Computed values

Formula	Symmetry	System	Method	Remark	Result
monoclinic HfO2	P21/c	W on Hf's site next to a vacancy of O, on the O site with 3 Hf neighbours at a mean 2.08 Å, net spin 1 μB at charge +3 and 2 μB at charge +2	DFT (r2SCAN)	the spin is unsure; the pair isn't bound at some charges; such energies were too low in their lab check	vertical emission energy if radiative (electron capture at charge +3) 1.41 eV; vertical photoionization energy (electron release from charge +2) 3.34 eV
argutite (germanium dioxide)	-	Co_Ge defect, total magnetic moment 2 μB for q = -1 and 3 μB for q = -2, metastable configuration at q = -1	DD-r²SCAN	a lower electronic state was found; such values missed their lab check	vertical emission energy if radiative (electron capture at charge -1) 0.81 eV; vertical photoionization energy (electron release from charge -2) 3.09 eV; vertical emission energy if radiative (hole capture at charge -2) 1.91 eV; vertical photoionization energy (hole release from charge -1) 4.19 eV
ordered Hf0.5Zr0.5O2	Pc, No. 7	Va_O-Va_O associate, on the O site with 2 Hf + 2 Zr neighbours at a mean 2.19 Å and the O site with 2 Hf + 2 Zr neighbours at a mean 2.19 Å, net spin 0 μB at charge 0 and 1 μB at charge -1, metastable configuration at charge 0	HISS	one charge is never the lowest (negative U); such values missed their lab check	vertical emission energy if radiative (electron capture at charge 0) 0.10 eV; vertical photoionization energy (electron release from charge -1) 1.60 eV
cubic indium oxide	-	Zn_In-Va_In associate, 6-fold O-coordinated In site (mean distance 2.18 Å) and 6-fold O-coordinated In site (mean distance 2.19 Å), total magnetic moment 2 μB for q = 0 and 1 μB for q = -1	HISS	a lower electronic state was found; the host also self-traps holes; such values missed their lab check	vertical emission energy if radiative (hole capture at charge -1) 0.34 eV
β-gallium oxide	C2/m, No. 12	Au_Ga defect, Ga site with 6 O ligands, mean bond length 2.00 Å, net spin moment 0 μB when the charge is 0 and 1 μB when it is -1	hybrid DFT (HSE06)	the host also self-traps holes; such energies were too low in their lab check	vertical emission energy if radiative (hole capture at charge -1) 1.89 eV
corundum (alumina)	-	Tc_Al defect, M_tot = 2 μ_B at q = +2, M_tot = 3 μ_B at q = +1	HISS	such values missed their lab check	vertical emission energy if radiative (electron capture at charge +2) 6.85 eV; vertical photoionization energy (electron release from charge +1) 9.32 eV; vertical emission energy if radiative (hole capture at charge +1) 0.13 eV; vertical photoionization energy (hole release from charge +2) 2.59 eV
monoclinic InGaZnO4 (IGZO)	P2/m, No. 10	Mg_Zn-F_i associate, cation-ordered structure, total magnetic moment 1 μB for q = 0 and 0 μB for q = -1	HISS	the same atoms are lower as another defect; such values missed their lab check	vertical emission energy if radiative (electron capture at charge 0) 0.66 eV; vertical photoionization energy (electron release from charge -1) 3.99 eV; vertical photoionization energy (hole release from charge 0) 3.38 eV
4H-SiC	P63mc	vanadium (V, which isn't a vacancy) on Si's site next to a vacancy of Si, on the hexagonal site of Si and the quasi-cubic site of Si, net spin 1 μB at charge 0 and 2 μB at charge -1	hybrid DFT (HSE06)	the same atoms are lower as another defect; the spin is unsure; may be a broken-symmetry spin state; such energies were too low in their lab check	vertical emission energy if radiative (electron capture at charge 0) 1.32 eV; vertical photoionization energy (electron release from charge -1) 1.85 eV; vertical emission energy if radiative (hole capture at charge -1) 1.29 eV; vertical photoionization energy (hole release from charge 0) 1.82 eV
cubic diamond (carbon)	-	Be_C-Va_C associate, M_tot = 2 μ_B at q = -2, M_tot = 1 μ_B at q = -3	HISS	an unsure charge correction; such values missed their lab check	vertical emission energy if radiative (electron capture at charge -2) 0.41 eV; vertical photoionization energy (electron release from charge -3) 0.80 eV; vertical emission energy if radiative (hole capture at charge -3) 5.22 eV; vertical photoionization energy (hole release from charge -2) 5.61 eV
A-type lanthanum oxide	-	N_O defect, total magnetic moment 0 μB for q = +1 and 1 μB for q = 0, metastable configuration at q = 0	DFT (r2SCAN)	one charge is never the lowest (negative U); the host also self-traps holes; such energies were too low in their lab check	vertical emission energy if radiative (hole capture at charge 0) 2.57 eV
alpha-quartz SiO2	P3221	F on O's site next to Sn on Si's site, net spin 0 μB at charge +1 and 1 μB at charge 0, in a metastable form at charge +1	hybrid DFT (HSE06)	it has rearranged away from the named sites; such energies were too low in their lab check	vertical emission energy if radiative (electron capture at charge +1) 2.01 eV; vertical photoionization energy (electron release from charge 0) 5.87 eV; vertical emission energy if radiative (hole capture at charge 0) 1.95 eV; vertical photoionization energy (hole release from charge +1) 5.81 eV
diamond cubic Si	Fd-3m	C on Si's site next to interstitial Cr, net spin 5 μB at charge +1 and 4 μB at charge 0, in a metastable form at charge +1	DFT (r2SCAN)	the pair isn't bound at some charges; such energies were too low in their lab check	vertical emission energy if radiative (electron capture at charge +1) 0.08 eV; vertical photoionization energy (hole release from charge +1) 0.69 eV